First-principles data

Formula	System	Method	Remark	Segregation energy from a substitutional site in bulk Ru (negative if bound) (most stable site) [eV]
Mo at the Σ13 (31-40)[0001] STGB in hcp Ru	one solute atom per 0.83 nm²	r²SCAN	this method missed its lab check	-0.38